Relaxed structures from a DFT study of a Si vacancy near the interface of HfO2/SiO2 on Si0.75Ge0.25(001) strained to Si

They can include metastable forms and reference structures, such as a clean host or a free molecule. Learned potentials proposed many of the starting structures, and made any amorphous part.

A periodic cell (Ge22H4Hf33O130Si99, charge -4), relaxed in r2SCAN:
288
Lattice="10.8885 0 0 0 10.8885 0 1.0626 -0.3853 38.1647" pbc="T T T"
O 2.828 2.698 0.093
O 8.26 8.11 0.13
O 2.582 8.964 0.141
H 4.087 10.814 0.139
Si 1.638 1.568 0.276
Si 3.99 3.849 0.253
Si 9.411 9.253 0.254
Si 2.034 7.426 0.381
Si 7.457 1.783 0.518
Si 9.155 3.498 0.523
Si 7.093 7.009 0.45
Si 2.862 10.468 0.931
Ge 5.368 8.3 1.467
Si 5.598 2.702 1.64
Si 3.071 5.632 1.585
Si 0.129 8.094 1.572
Si 8.445 0.017 1.678
Ge 8.248 5.341 1.708
Ge 0.123 2.641 1.75
Si 4.155 1.144 2.744
Ge 1.582 4.205 2.917
Ge 1.589 9.537 2.892
Ge 6.945 9.488 2.928
Si 9.744 6.706 2.981
Si 6.894 4.016 3.123
Si 4.439 6.795 3.079
Si 9.762 1.244 3.179
Ge 2.959 2.648 4.238
Si 5.569 -0.004 4.291
Si 2.946 8.128 4.334
Ge 8.381 8.123 4.348
Si 8.339 2.659 4.421
Si 0.205 5.436 4.403
Si 5.652 5.408 4.51
Si 0.28 10.813 4.463
Si 6.951 1.285 5.705
Si 4.252 4.016 5.733
Si 1.579 6.796 5.714
Si 4.288 9.504 5.734
Si 1.598 1.359 5.767
Si 9.735 4.045 5.766
Si 7.039 6.777 5.82
Si 9.761 9.464 5.754
Ge 8.355 -0.054 7.103
Si 2.969 0.006 7.127
Ge 5.612 2.648 7.112
Si 0.215 2.69 7.148
Ge 2.911 5.411 7.121
Ge 0.198 8.088 7.146
Si 5.652 8.152 7.149
Si 8.417 5.428 7.161
Si 9.737 1.315 8.499
Si 1.55 4.059 8.539
Ge 6.998 4.062 8.511
Si 4.315 6.762 8.516
Ge 1.58 9.522 8.513
Si 7.014 9.484 8.547
Si 4.298 1.315 8.57
Si 9.738 6.75 8.588
Si 5.696 -0.024 9.924
Si 11.043 -0.048 9.886
Ge 8.364 2.649 9.927
Si 2.957 2.743 9.888
Si 5.637 5.417 9.919
Si 11.106 5.402 9.945
Ge 2.972 8.128 9.933
Si 8.371 8.135 9.93
Si 1.56 1.341 11.117
Si 4.321 4.068 11.345
Si 9.709 4.058 11.272
Si 1.575 6.765 11.318
Si 6.992 6.775 11.271
Si 4.381 9.508 11.281
Si 9.707 9.498 11.339
Si 7.012 1.295 11.385
Ge 2.963 0.053 12.501
Ge 11.068 2.605 12.532
Si 5.672 2.687 12.75
Ge 8.338 5.419 12.677
Si 2.993 5.493 12.693
Ge 5.692 8.138 12.737
Si 11.109 8.139 12.671
Si 8.353 -0.07 12.784
Ge 1.579 4.024 13.868
Si 1.653 9.55 13.886
Si 4.296 1.287 14.063
Si 9.783 1.267 14.063
Si 9.754 6.795 14.055
Si 6.99 4.055 14.162
Si 4.247 6.871 14.188
Ge 7.054 9.471 14.334
Si 2.66 2.465 15.223
Si 10.932 5.163 15.209
Si 0.561 0.135 15.311
Si 8.725 2.92 15.309
Si 5.85 5.719 15.449
Si 3.274 8.735 15.359
Si 5.072 10.373 15.379
Si 8.279 7.781 15.608
O 1.581 1.345 15.734
O 9.832 4.054 15.785
O 7.083 6.705 15.884
H 0.815 5.775 16.311
O 3.091 3.26 16.573
O 8.205 2.147 16.655
O 11.224 10.229 16.736
H 5.317 -0.082 16.786
O 2.51 8.64 16.846
O 5.128 5.393 16.879
O 8.943 8.02 17.098
Si 1.312 9.348 17.715
O 6.522 3.547 18.006
Si 2.628 3.322 18.126
O 10.078 5.857 18.138
Si 7.886 2.682 18.152
O 1.104 3.926 18.234
Si 5.349 4.626 18.28
Si 9.825 7.446 18.347
O 11.254 8.207 18.37
O 9.262 3.418 18.644
O 2.715 1.842 18.732
O 3.866 4.167 18.787
Si 10.539 4.444 18.817
O 1.988 10.231 18.887
O 7.421 1.478 19.098
O 5.985 5.54 19.453
Si 2.139 0.728 19.754
O 9.027 7.676 19.762
O 0.643 1.258 20.118
O 6.719 10.009 20.084
O 9.205 0.228 20.415
Si 7.594 0.478 20.353
O 10.764 4.711 20.376
Si 6.444 5.171 20.975
O 3.012 0.578 21.078
Si 10.383 1.002 21.2
O 7.887 4.518 21.231
Si 9.268 7.957 21.353
Hf 6.055 8.779 21.473
O 5.34 4.149 21.606
O 10.486 8.885 21.622
O 6.444 6.652 21.655
O 7.235 1.106 21.778
O 3.334 5.741 21.864
O 10.016 2.396 22.009
Hf 9.788 4.436 22.023
O 4.185 8.22 22.012
O 9.379 6.563 22.229
O 7.944 8.566 22.18
O 2.893 3.151 22.295
O 1.597 7.657 22.316
Si 3.951 4.339 22.39
O 10.857 0.199 22.522
Si 3.067 7.172 22.538
O 5.491 10.233 22.713
Hf 3.214 1.129 23.06
O 11.34 4.771 23.317
Hf 0.728 9.22 23.255
O 2.589 9.944 23.432
Hf 7.643 6.648 23.491
O 5.114 1.979 23.577
Hf 6.681 0.822 23.673
O 1.469 1.796 23.778
O 6.507 5.042 23.987
Hf 10.413 1.518 24.139
O 8.421 2.034 24.137
O 3.938 4.553 24.055
O 8.893 4.88 24.115
O 3.397 7.209 24.209
O 5.923 7.639 24.155
Hf 4.453 9.219 24.252
Hf 1.928 3.694 24.394
O 11.497 7.825 24.795
Hf 10.509 6.007 24.887
O 8.774 7.484 24.931
O 10.654 10.589 24.925
O 3.73 0.389 25.111
Hf 5.074 5.969 25.148
O 6.196 10.16 25.057
Hf 7.498 3.617 25.164
O 10.999 3.059 25.456
Hf 4.473 2.328 25.625
O 1.43 5.499 25.647
O 6.589 1.697 25.673
O 5.623 4.091 26.133
O 2.671 3.038 26.217
Hf 2.179 7.348 26.177
O 3.721 8.827 26.162
O 6.716 6.361 26.476
O 3.803 6.084 26.694
O 8.571 9.833 26.678
O 9.832 6.053 26.767
Hf 6.746 -0.149 26.897
Hf 8.317 7.661 26.911
O 1.433 0.798 27.018
O 8.014 3.814 27.049
O 1.284 9.146 27.02
Hf 10.506 10.424 26.96
Hf 3.051 10.569 26.997
O 9.907 1.465 27.223
Hf 0.934 2.747 27.359
O 4.707 0.919 27.457
O 6.487 8.876 27.699
Hf 6.511 4.98 28.023
O 1.962 6.956 28.246
O 9.993 8.034 28.152
O 7.253 1.202 28.351
O 10.368 3.965 28.377
Hf 8.861 2.546 28.515
O 2.179 3.906 28.556
O 4.878 3.795 28.654
Hf 3.403 5.525 28.685
O 8.044 6.236 28.684
Hf 9.969 5.917 28.882
O 5.254 6.463 29.014
O 2.775 9.794 28.979
Hf 0.862 8.57 29.127
O 10.631 10.382 29.056
Hf 5.561 1.961 29.286
O 0.929 1.929 29.519
O 7.289 3.54 29.54
Hf 5.79 8.395 29.513
O 5.413 10.558 29.804
O 3.715 1.582 30.023
O 11.064 7.007 30.271
O 9.275 1.941 30.423
Hf 2.355 3.046 30.388
O 7.41 8.272 30.497
O 2.947 5.19 30.595
Hf 3.603 10.434 30.625
Hf 10.903 0.552 30.736
O 9.541 4.728 30.912
O 4.393 8.529 30.989
O 0.954 9.421 31.05
O 5.84 2.573 31.37
Hf 7.921 3.296 31.522
O 1.955 0.937 31.741
O 1.056 3.755 31.841
Si 10.571 4.567 32.134
Si 7.73 8.465 32.065
O 7.076 4.982 32.218
O 3.497 3.434 32.266
Hf 11.186 7.932 32.305
O 9.884 0.151 32.431
O 2.401 7.265 32.408
O 9.189 7.914 32.351
O 7.465 10.011 32.436
Si 4.847 2.658 32.666
Hf 2.522 5.245 32.669
O 7.8 1.76 32.765
O 11.241 5.872 32.81
O 3.225 9.903 32.791
O 6.518 7.648 32.877
O 4.28 1.169 33.026
Hf 4.089 8.025 33.038
Si 8.405 0.303 33.061
Si 2.765 0.533 33.115
O 4.745 6.012 33.096
O 9.747 3.642 33.221
Si 6.393 5.997 33.237
O 5.452 3.36 34.009
O 11.19 8.757 34.112
O 1.924 0.815 34.425
O 2.553 5.357 34.639
O 7.209 5.896 34.642
O 8.254 0.095 34.678
Si 9.976 3.463 34.88
O 3.451 7.828 34.9
O 11.52 2.933 35.167
O 8.795 2.514 35.403
O 3.48 2.566 35.449
O 9.636 4.931 35.442
O 9.289 7.472 35.411
Si 5.108 2.814 35.532
O 6.195 1.585 35.641
Si 1.948 1.984 35.566
Si 8.489 6.082 35.649
Si 2.553 6.658 35.613
Si 10.771 8.167 35.556
Si 7.805 1.253 35.715
O 1.003 7.05 35.899
O 5.409 3.777 36.803
O 10.782 9.215 36.82
O 1.823 1.293 37.006
O 7.843 5.981 37.121
O 3.136 6.304 37.078
O 8.126 0.767 37.204
H 10.669 3.519 37.34

A periodic cell (Ge22H4Hf33O130Si99, charge -4), relaxed in r2SCAN:
288
Lattice="10.8885 0 0 0 10.8885 0 1.0626 -0.3853 38.1647" pbc="T T T"
O 2.813 2.817 0.117
O 8.581 7.967 0.13
Si 3.931 4.005 0.248
Si 9.939 8.902 0.156
Si 1.497 7.49 0.307
Si 3.957 9.463 0.31
Si 1.596 1.753 0.387
Si 7.324 6.966 0.433
Si 7.556 1.728 0.545
Si 9.113 3.585 0.563
Ge 5.596 8.204 1.54
Si 5.662 2.814 1.628
Si 2.782 5.729 1.599
Si 8.702 10.79 1.619
Ge 2.766 0.063 1.687
Ge 0.056 2.764 1.804
Ge 8.365 5.421 1.871
Si 4.287 1.416 2.95
Si 9.985 6.97 2.862
Si 1.362 9.348 2.888
Ge 7.059 9.594 2.936
Ge 1.511 4.263 3.033
Si 4.277 6.86 3.044
Si 9.781 1.262 3.203
Si 6.908 4.095 3.151
Si 5.635 0.052 4.343
Ge 8.424 8.104 4.323
Si 2.893 8.272 4.349
Si 8.348 2.711 4.44
Ge 2.915 2.766 4.37
Si 0.126 5.573 4.434
Si 0.308 10.792 4.449
Si 5.598 5.497 4.471
Si 1.576 6.863 5.731
Si 9.725 9.524 5.75
Si 1.567 1.366 5.8
Si 6.978 1.364 5.756
Si 4.242 4.132 5.787
Si 9.736 4.11 5.787
Si 7.011 6.842 5.802
Si 4.296 9.558 5.758
Ge 8.358 -0.002 7.141
Ge 5.604 2.728 7.135
Ge 11.065 8.153 7.148
Si 2.972 0.057 7.155
Si 0.202 2.736 7.165
Ge 2.89 5.501 7.17
Si 8.383 5.478 7.159
Si 5.652 8.205 7.169
Si 9.735 1.369 8.532
Ge 6.991 4.124 8.543
Ge 1.566 9.571 8.529
Si 4.29 1.379 8.588
Si 1.535 4.109 8.556
Si 4.311 6.83 8.552
Si 9.717 6.803 8.586
Si 7.009 9.534 8.572
Si 5.686 0.03 9.939
Si 11.037 -0.002 9.913
Si 2.943 2.797 9.908
Si 5.624 5.472 9.949
Si 8.365 8.182 9.949
Ge 8.353 2.699 9.952
Si 11.083 5.452 9.953
Ge 2.951 8.181 9.96
Si 1.551 1.392 11.139
Si 9.697 4.109 11.293
Si 1.553 6.809 11.334
Si 6.985 6.825 11.294
Si 4.366 9.562 11.297
Si 6.999 1.341 11.406
Si 4.306 4.115 11.367
Si 9.699 9.54 11.361
Ge 2.95 0.101 12.522
Ge 11.054 2.652 12.552
Si 2.97 5.535 12.711
Ge 8.325 5.464 12.701
Si 11.093 8.177 12.697
Si 8.339 -0.03 12.802
Si 5.655 2.729 12.771
Ge 5.676 8.185 12.755
Ge 1.564 4.064 13.894
Si 1.642 9.588 13.9
Si 4.283 1.326 14.086
Si 9.771 1.305 14.078
Si 9.74 6.833 14.085
Si 6.978 4.093 14.18
Si 4.232 6.908 14.202
Ge 7.039 9.512 14.357
Si 2.642 2.496 15.243
Si 10.915 5.197 15.238
Si 0.545 0.165 15.326
Si 8.709 2.951 15.328
Si 3.258 8.768 15.374
Si 5.055 10.41 15.403
Si 5.83 5.749 15.467
Si 8.256 7.814 15.63
O 1.563 1.375 15.753
O 9.815 4.084 15.81
O 7.055 6.744 15.904
H 0.799 5.806 16.341
O 3.072 3.283 16.596
O 8.18 2.167 16.665
O 11.202 10.25 16.747
H 5.298 -0.044 16.81
O 5.111 5.407 16.894
O 2.483 8.654 16.853
O 8.918 8.042 17.122
Si 1.286 9.362 17.724
O 6.485 3.542 18.024
Si 2.602 3.337 18.146
Si 7.856 2.687 18.166
O 1.075 3.933 18.248
O 10.055 5.868 18.153
Si 5.322 4.633 18.293
Si 9.801 7.457 18.364
O 11.228 8.222 18.382
O 9.23 3.429 18.657
O 2.693 1.857 18.753
O 3.837 4.187 18.805
Si 10.509 4.451 18.83
O 1.971 10.242 18.892
O 7.402 1.473 19.107
O 5.966 5.542 19.466
Si 2.121 0.733 19.766
O 8.998 7.67 19.778
O 0.623 1.254 20.133
O 6.699 9.995 20.086
O 9.185 0.215 20.416
Si 7.574 0.465 20.357
O 10.735 4.71 20.391
Si 6.418 5.156 20.986
O 2.996 0.568 21.085
Si 10.36 0.986 21.208
O 7.86 4.501 21.241
Si 9.238 7.94 21.37
Hf 6.033 8.762 21.472
O 5.312 4.132 21.609
O 10.458 8.865 21.636
O 6.419 6.635 21.672
O 7.215 1.083 21.787
O 3.304 5.718 21.864
O 9.988 2.376 22.02
Hf 9.76 4.414 22.035
O 4.165 8.195 22.025
O 9.35 6.545 22.245
O 7.914 8.551 22.195
O 2.867 3.127 22.301
O 1.574 7.639 22.316
Si 3.922 4.317 22.393
O 10.831 0.177 22.527
Si 3.041 7.149 22.541
O 5.467 10.208 22.717
Hf 3.191 1.106 23.072
O 11.313 4.745 23.326
Hf 0.703 9.197 23.262
O 2.564 9.921 23.438
Hf 7.614 6.621 23.505
O 5.094 1.953 23.587
Hf 6.658 0.792 23.681
O 1.441 1.768 23.785
O 6.481 5.011 23.996
Hf 10.385 1.488 24.147
O 8.394 2.004 24.148
O 3.911 4.531 24.057
O 8.865 4.849 24.122
O 3.368 7.181 24.213
O 5.896 7.607 24.175
Hf 4.428 9.189 24.255
Hf 1.905 3.663 24.401
O 11.469 7.793 24.797
Hf 10.48 5.975 24.894
O 8.744 7.452 24.948
O 10.626 10.556 24.931
O 3.707 0.355 25.121
O 6.171 10.125 25.06
Hf 7.469 3.584 25.175
Hf 5.049 5.936 25.155
O 10.969 3.027 25.463
Hf 4.445 2.294 25.633
O 6.562 1.661 25.685
O 1.401 5.467 25.654
O 5.593 4.056 26.143
O 2.64 3.001 26.224
Hf 2.154 7.315 26.171
O 3.696 8.793 26.165
O 6.687 6.319 26.492
O 3.774 6.047 26.693
O 8.536 9.795 26.684
O 9.798 6.005 26.774
Hf 6.711 -0.192 26.905
Hf 8.279 7.626 26.926
O 1.404 0.757 27.027
O 1.257 9.109 27.019
Hf 10.472 10.381 26.965
Hf 3.025 10.53 27.008
O 7.982 3.772 27.062
O 9.875 1.422 27.226
Hf 0.9 2.703 27.359
O 4.681 0.871 27.472
O 6.451 8.839 27.721
Hf 6.478 4.935 28.039
O 9.964 7.997 28.143
O 1.938 6.917 28.238
O 7.219 1.147 28.369
O 10.335 3.912 28.384
Hf 8.825 2.496 28.522
O 2.142 3.865 28.553
O 4.842 3.74 28.669
Hf 3.371 5.483 28.674
O 8.014 6.191 28.7
Hf 9.938 5.866 28.874
O 5.216 6.419 29.021
O 2.761 9.735 28.983
Hf 0.841 8.527 29.113
O 10.603 10.338 29.065
Hf 5.523 1.898 29.301
O 0.909 1.875 29.533
Hf 5.734 8.362 29.536
O 7.256 3.492 29.55
O 5.361 10.504 29.837
O 3.677 1.514 30.038
O 11.043 6.959 30.249
O 9.246 1.89 30.426
Hf 2.341 2.997 30.375
O 7.354 8.249 30.515
O 2.918 5.15 30.584
Hf 10.879 0.507 30.747
Hf 3.544 10.366 30.662
O 9.515 4.659 30.921
O 4.352 8.477 31.039
O 0.962 9.368 31.037
O 5.816 2.508 31.383
Hf 7.893 3.244 31.525
O 1.931 0.86 31.781
O 1.042 3.684 31.83
Si 10.557 4.494 32.13
Si 7.708 8.414 32.08
O 3.485 3.38 32.244
O 7.067 4.93 32.241
O 9.165 7.831 32.307
Hf 11.164 7.87 32.267
O 9.86 0.132 32.443
O 2.369 7.216 32.45
O 7.465 9.955 32.488
Hf 2.501 5.183 32.641
Si 4.821 2.602 32.676
O 7.773 1.722 32.784
O 11.232 5.81 32.775
O 6.506 7.597 32.906
O 3.201 9.844 32.874
Si 8.387 0.271 33.091
O 4.25 1.123 33.062
O 4.725 5.96 33.084
Hf 4.046 7.962 33.106
Si 2.737 0.48 33.164
O 9.764 3.575 33.242
Si 6.369 5.947 33.248
O 5.422 3.323 34.014
O 11.095 8.83 34.004
O 1.91 0.784 34.483
O 2.561 5.158 34.612
O 8.229 0.097 34.714
O 7.159 5.841 34.673
Si 9.981 3.444 34.903
O 3.416 7.627 34.964
O 11.508 2.894 35.244
O 9.209 7.496 35.34
O 8.791 2.515 35.445
O 9.625 4.929 35.412
Si 10.73 8.131 35.407
O 3.477 2.528 35.497
O 11.742 6.883 35.501
Si 1.948 1.952 35.624
Si 5.091 2.832 35.556
Si 8.477 6.075 35.618
Si 2.413 6.465 35.562
O 6.196 1.625 35.721
Si 7.8 1.26 35.755
O 10.961 9.058 36.728
O 5.36 3.863 36.789
O 1.863 1.262 37.08
O 7.914 5.999 37.131
O 2.602 6.107 37.128
O 8.136 0.762 37.239
H 5.639 9.642 37.241
H 10.656 3.62 37.392
O 3.774 8.121 38.004

A periodic cell (Ge22H4Hf33O130Si99, charge -4), relaxed in r2SCAN:
288
Lattice="10.8885 0 0 0 10.8885 0 1.0626 -0.3853 38.1647" pbc="T T T"
O 2.817 2.806 0.135
O 8.587 7.955 0.16
Si 9.955 8.874 0.183
Si 3.938 3.991 0.255
Si 1.517 7.447 0.29
Si 3.957 9.452 0.314
Si 1.601 1.739 0.391
Si 7.331 6.948 0.446
Si 7.562 1.715 0.551
Si 9.115 3.578 0.569
Ge 5.6 8.196 1.54
Si 5.667 2.805 1.633
Si 2.792 5.715 1.607
Si 8.71 10.781 1.627
Ge 2.765 0.051 1.692
Ge 0.058 2.754 1.804
Ge 8.371 5.41 1.887
Si 9.985 6.97 2.872
Si 1.352 9.351 2.899
Ge 7.058 9.591 2.937
Si 4.285 1.409 2.951
Ge 1.507 4.258 3.035
Si 4.277 6.86 3.048
Si 9.78 1.262 3.209
Si 6.906 4.09 3.158
Si 5.634 0.049 4.344
Ge 8.422 8.105 4.326
Si 2.888 8.272 4.349
Si 8.347 2.71 4.444
Ge 2.914 2.764 4.369
Si 0.128 5.571 4.438
Si 5.597 5.498 4.473
Si 0.308 10.798 4.458
Si 1.575 6.864 5.731
Si 1.566 1.372 5.804
Si 6.976 1.364 5.756
Si 4.239 4.134 5.785
Si 9.733 4.112 5.788
Si 7.008 6.845 5.803
Si 9.722 9.528 5.75
Si 4.292 9.558 5.757
Ge 8.357 0.003 7.14
Ge 5.601 2.731 7.13
Ge 11.062 8.156 7.145
Si 2.969 0.06 7.154
Si 0.199 2.742 7.166
Ge 2.89 5.505 7.168
Si 8.381 5.483 7.158
Si 5.649 8.209 7.168
Si 9.73 1.377 8.531
Ge 6.986 4.129 8.538
Ge 1.561 9.577 8.525
Si 4.286 1.385 8.583
Si 1.531 4.119 8.551
Si 4.307 6.837 8.551
Si 9.713 6.811 8.583
Si 7.005 9.541 8.566
Si 5.684 0.038 9.934
Si 11.032 0.006 9.911
Si 2.938 2.805 9.9
Si 5.622 5.479 9.947
Si 11.08 5.462 9.948
Si 8.36 8.192 9.943
Ge 8.346 2.71 9.95
Ge 2.946 8.19 9.957
Si 1.544 1.405 11.133
Si 9.688 4.125 11.286
Si 1.547 6.819 11.33
Si 6.981 6.839 11.288
Si 4.362 9.573 11.29
Si 6.991 1.352 11.402
Si 4.298 4.123 11.36
Si 9.691 9.549 11.356
Ge 2.951 0.121 12.513
Ge 11.043 2.666 12.545
Si 2.963 5.542 12.706
Ge 8.325 5.489 12.701
Si 11.086 8.188 12.693
Si 8.328 -0.019 12.802
Si 5.647 2.74 12.769
Ge 5.673 8.196 12.752
Ge 1.55 4.077 13.887
Si 1.639 9.606 13.878
Si 4.275 1.341 14.092
Si 9.757 1.325 14.072
Si 9.735 6.858 14.095
Si 6.971 4.115 14.165
Si 4.229 6.91 14.194
Ge 7.027 9.526 14.359
Si 2.624 2.513 15.243
Si 10.909 5.215 15.242
Si 0.536 0.178 15.305
Si 8.693 2.977 15.321
Si 3.247 8.769 15.354
Si 5.042 10.42 15.41
Si 5.827 5.758 15.472
Si 8.246 7.837 15.647
O 1.554 1.382 15.753
O 9.805 4.103 15.799
O 7.051 6.755 15.901
H 0.793 5.815 16.349
O 3.038 3.327 16.584
O 8.135 2.212 16.651
O 11.174 10.235 16.702
H 5.277 -0.042 16.82
O 2.452 8.631 16.813
O 5.117 5.407 16.896
O 8.889 8.072 17.142
Si 1.264 9.354 17.681
Si 2.578 3.382 18.137
O 6.461 3.554 18.088
Si 7.843 2.71 18.168
O 10.024 5.9 18.157
O 1.054 3.978 18.25
Si 5.307 4.666 18.318
Si 9.776 7.488 18.388
O 11.211 8.24 18.375
O 9.219 3.455 18.635
O 2.668 1.893 18.723
O 3.814 4.217 18.801
Si 10.484 4.485 18.832
O 1.965 10.265 18.807
O 7.458 1.456 19.077
O 5.924 5.598 19.48
Si 2.069 0.745 19.683
O 9.006 7.723 19.806
O 0.562 1.245 20.035
O 6.657 10.041 20.098
Si 7.541 0.495 20.372
O 10.685 4.728 20.395
O 9.14 0.206 20.537
O 2.946 0.559 21.005
Si 6.349 5.202 21.009
Si 10.38 0.99 21.202
O 7.792 4.514 21.203
Si 9.185 7.972 21.418
O 4.102 8.153 21.393
Hf 5.925 8.839 21.483
O 5.262 4.134 21.596
O 7.092 1.183 21.745
O 3.222 5.721 21.738
O 6.343 6.65 21.746
O 10.383 8.9 21.763
O 10 2.382 22.007
Hf 9.653 4.424 22.006
O 9.302 6.546 22.243
O 7.844 8.547 22.207
O 2.816 3.131 22.298
Si 3.847 4.359 22.327
Si 3.134 7.238 22.324
O 1.633 7.726 22.257
O 11.017 0.24 22.483
O 5.301 10.266 22.751
Hf 3.183 0.958 22.946
O 11.239 4.763 23.274
Hf 0.769 9.192 23.279
Hf 7.572 6.679 23.537
O 2.622 9.957 23.457
Hf 6.603 0.901 23.658
O 4.887 1.969 23.684
O 1.59 1.767 23.861
O 3.627 7.253 23.922
O 3.805 4.594 23.987
O 6.426 5.05 23.982
Hf 10.434 1.506 24.111
O 8.403 2.026 24.134
O 8.817 4.856 24.103
Hf 1.823 3.791 24.277
O 5.996 7.697 24.355
Hf 4.635 9.309 24.588
O 11.465 7.794 24.786
Hf 10.408 6.001 24.863
O 6.543 10.208 24.928
O 10.662 10.603 24.915
O 8.784 7.437 24.959
Hf 4.98 5.97 25.107
O 3.777 0.361 25.226
Hf 7.441 3.624 25.18
O 10.992 3.029 25.394
O 1.373 5.439 25.546
O 6.525 1.741 25.651
Hf 4.492 2.243 25.836
O 2.667 3.044 26.033
O 5.535 4.056 26.105
O 3.383 8.666 26.051
Hf 1.989 7.25 26.279
O 6.718 6.261 26.475
O 3.701 6.062 26.662
O 8.611 9.729 26.72
O 9.889 5.999 26.776
Hf 6.595 10.603 26.903
Hf 8.326 7.617 26.962
Hf 10.477 10.406 26.959
O 1.542 0.753 27.063
O 7.98 3.744 27.059
O 1.168 9.066 27.124
Hf 3.124 10.387 27.08
O 9.963 1.452 27.202
Hf 0.953 2.661 27.296
O 4.695 1.083 27.527
O 6.644 8.71 27.767
Hf 6.514 4.949 28.036
O 7.249 1.122 28.327
O 1.836 6.803 28.293
O 9.931 7.896 28.275
O 10.386 3.873 28.371
Hf 8.848 2.459 28.514
O 2.251 3.739 28.491
O 4.892 3.759 28.674
Hf 3.389 5.429 28.659
O 8.049 6.108 28.724
Hf 9.984 5.819 28.918
O 5.203 6.416 28.993
O 2.771 9.648 29.049
O 10.576 10.322 29.077
Hf 11.674 8.504 29.175
Hf 5.592 1.909 29.3
Hf 5.791 8.328 29.53
O 0.922 1.84 29.559
O 7.286 3.452 29.557
O 5.399 10.45 29.739
O 3.751 1.482 30.083
O 11.051 6.912 30.334
O 9.249 1.858 30.429
Hf 2.366 2.932 30.37
O 2.9 5.096 30.553
O 7.372 8.167 30.569
Hf 3.616 10.338 30.671
Hf 10.88 0.481 30.763
O 9.55 4.621 30.933
O 4.438 8.475 31.079
O 0.895 9.35 31.084
O 5.849 2.507 31.404
Hf 7.917 3.22 31.534
O 1.963 0.829 31.779
O 1.072 3.648 31.836
Si 10.59 4.455 32.146
Si 7.718 8.383 32.126
O 3.509 3.357 32.245
O 7.107 4.92 32.257
Hf 11.167 7.829 32.306
O 2.398 7.188 32.44
O 9.171 7.803 32.386
O 9.876 0.135 32.481
O 7.482 9.938 32.49
Hf 2.522 5.154 32.628
Si 4.844 2.586 32.686
O 7.782 1.706 32.808
O 11.258 5.764 32.812
O 3.23 9.82 32.877
O 6.517 7.581 32.969
Si 8.397 0.254 33.107
O 4.277 1.105 33.077
O 4.747 5.928 33.081
Hf 4.074 7.933 33.111
Si 2.763 0.456 33.164
O 9.788 3.536 33.253
Si 6.391 5.92 33.268
O 5.435 3.311 34.029
O 11.125 8.802 34.045
O 1.936 0.761 34.485
O 2.578 5.128 34.603
O 8.222 0.068 34.73
O 7.174 5.803 34.699
Si 9.997 3.412 34.911
O 3.433 7.596 34.971
O 11.523 2.865 35.261
O 9.64 4.896 35.425
O 9.231 7.464 35.377
Si 10.754 8.098 35.438
O 3.49 2.509 35.515
O 8.81 2.484 35.461
O 11.763 6.846 35.541
Si 1.964 1.925 35.627
Si 5.102 2.818 35.565
Si 8.495 6.042 35.635
Si 2.436 6.429 35.557
O 6.205 1.613 35.742
Si 7.806 1.238 35.766
O 5.367 3.851 36.802
O 10.985 9.028 36.761
O 1.877 1.235 37.086
O 2.647 6.06 37.123
O 7.933 5.966 37.151
H 5.635 9.635 37.245
O 8.139 0.741 37.254
H 10.661 3.622 37.403
O 3.777 8.104 38.013
